Calculated properties

| crystal | symmetry | functional | calculated G₀W₀ quasiparticle band gap [eV] |
|---|---|---|---|
| β-Ge3N4 | P6_3/m, no. 176 | G₀W₀@r2SCAN | 4.01 |
| LaCO | C2/m | G₀W₀@r2SCAN | 5.12 |
| Sr5CaO6 | C2/m, no. 12 | G₀W₀@r2SCAN | 5.70 |
| pyrite-type CdSe2 | Pa-3 | G₀W₀@r2SCAN | 1.63 |